First-principles data

| Crystal | Symmetry | Case | Theory | Remark | Result |
|---|---|---|---|---|---|
| K2PdSi5S12 | P4/n | - | DFT (r2SCAN) | - | formation energy -0.90 eV atom⁻¹ |
| Ni-Zn-Al compound NiZnAl2 | Fm-3m | - | DFT (r2SCAN) | - | crystallographic density Dx 5.67 g cm⁻³; formation energy with respect to competing phases 199 meV per atom; atomization energy per atom 3.53 eV atom⁻¹; Fermi-level density of states 0.32 per eV per atom |
| potassium strontium tin oxide K2SrSnO4 | I-4 | (1 0 0) surface plane | DFT (r2SCAN) | on (100), with the saddle 0.09 eV below the gas | H2 dissociation barrier starting from the gas-phase molecule at the r2SCAN level 0 eV |
| copper niobium oxide CuNbO3 | C2/m | (0 1 0) surface plane | DFT (r2SCAN) | - | surface energy γ 0.81 J/m^2 |
| ordered Sr0.5Ca0.5Bi3 | Fm-3m | - | r²SCAN+rVV10 | - | incompressibility 50 GPa |
| Cr11O15Cl3 | R-3 | - | r²SCAN+U+rVV10 | - | calculated band gap 2.19 eV |
| WNiB | Pnma | (001) surface, no spin | DFT (PBEsol) | - | electron work function 5.01 eV |
| cobalt aluminum carbide Co2AlC | P4/mmm | - | DFT (r2SCAN) | - | magnetic moment per atom 0.00 Bohr magnetons per atom |
| barium thorium aluminum phosphide BaThAlP3 | Pnma | - | r²SCANh | - | average volume per atom 24.8 Å^3/atom |
| Ra3(AsO4)2 | P-3m1 | - | r²SCAN, of the electrons alone, at long wavelengths | - | birefringence 0.052; refractive index 1.755 |
| Ag3NbS4 | Pmn21 | - | hybrid DFT (HSE06) | - | calculated band gap 2.03 eV |
| ordered Ga0.25Al0.75Sb | Pmn2_1 | - | r²SCAN+rVV10 | - | modulus of rigidity (G) 32 GPa; E 81 GPa |
| Cu5Au3Te | Cmcm | (010) surface | the study of adsorption in HSE06 (starting from r²SCAN's structures) | - | adsorption energy E_ads of H at the HSE06 level 0.31 eV; E_ads of CO (HSE06) 0.00 eV; HSE06-calculated ΔE_H* − ΔE_CO* 0.31 eV |
| MgGeP2 | I-42d | - | hybrid DFT (HSE06) | - | formation energy -0.39 eV atom⁻¹ |
| barium indium arsenide Ba2In5As5 | Pnma | - | r²SCAN+rVV10 | - | crystallographic density Dx 5.98 g cm⁻³; formation energy with respect to competing phases -5 meV per atom; atomization energy per atom 3.49 eV atom⁻¹ |
| NaLiCa2Mn2V4(PO4)6 | P1 | - | r²SCAN+U | - | incompressibility 110 GPa |
| Mn2Si(P2O7)2 | C2/c | - | r²SCAN+U | - | calculated Eg (direct) 4.52 eV |
| Y2HfN2Se2 | I4_1/acd | - | DFT (r2SCAN) | - | formation energy -2.01 eV atom⁻¹ |
| NaTh2Ga2Ge2N2 | P-3m1 | - | DFT (r2SCAN) | - | modulus of rigidity (G) 25 GPa; E 65 GPa |
| Ca-Y-Ni-Al compound Ca2Y3Ni10Al2 | Imm2 | - | DFT (r2SCAN) | - | magnetic moment per atom 0.00 Bohr magnetons per atom |
| MoRe2As7 | Cmce | (113) surface | the study of a molecule's splitting in DFT (r²SCAN, on a path from the gas that only a learned potential relaxed) | on (113) | H2 dissociation barrier starting from the gas-phase molecule at the r2SCAN level 0 eV |
| Ge2SiP4 | I-42m | - | LAK | - | magnetic moment per atom 0.00 Bohr magnetons per atom |
| HoPaO4 | R-3m | - | DFT (r2SCAN) | - | average volume per atom 12.8 Å^3/atom |
| LiSrCaMg2ScN4 | P21/m | gap: HSE06, wavelength: 589, thickness: 500 | r²SCAN with independent particles and HSE06's gap, at 589 nm | - | real part of the refractive index at 589 nm (provided the direct gap exceeds the photon energy) 2.33; birefringence Δn at 589 nm for a photon energy below the direct gap 0.104 |